First-principles data

Formula & Symmetry & Case & Theory & Remark & Result \\
\hline
Sc$_{3}$N$_{2}$ & R$\bar{3}$m & S$_\text{N}$ center, on 1 of 14 sublattice sites & PET-MAD-S 1.6 (machine-learned potential) & - & substitution energy 1.2 eV \\
(101) YGeS surface & P4/nmm & 13.7 Å thick film & DFT-r2SCAN & - & N(E) within ~0.2 eV of E$_{F}$ 0.176 states/eV per atom \\
Nb$_{4}$TaSe$_{2}$S$_{2}$ & C2/m & S$_\text{i}^{0}$ center, 27-atom supercell, referenced to the pure elements & DFT-PBEsol & - & ΔE$_{f}$ 2.6 eV \\
SrPS4 & P-1 & - & DFT-HSE06 & - & mean atomic volume 27 A^3/atom \\
SnFrBr$_{3}$ & Pm$\bar{3}$m & Fr$_\text{i}^{0}$ center, 35-atom supercell, referenced to the pure elements & DFT-PBEsol & doubtful & ΔE$_{f}$ -0.1 eV \\
(10$\bar{1}$0) Pd$_{6}$Ca$_{2}$Ge$_{3}$ surface & P$\bar{6}$2m & 18.9 Å thick film & DFT-PBEsol & - & N(E) within ~0.2 eV of E$_{F}$ 0.452 states/eV per atom \\
(100) VTiAs surface & P4/nmm & 7.1 Å thick film & DFT-HSE06 & - & N(E) within ~0.2 eV of E$_{F}$ 0.330 states/eV per atom \\
Pb$_{3}$Sn$_{5}$Se$_{8}$ & Cm & - & DFT-HSE06 & doubtful: it includes the strain energy of another functional's geometry & energy relative to the composition-weighted average of SnSe and PbSe in their Pnma forms 21.20 meV atom⁻¹ \\